First-principles data

Na4Al2Sc2Te3Se5 (Cm) | LDA (remark: doubtful: it includes the strain energy of another functional's geometry) | mixing energy relative to Na$_{2}$AlScTe$_{4}$ and Na$_{2}$AlScSe$_{4}$ in the P2/m structure: 25.01 meV atom⁻¹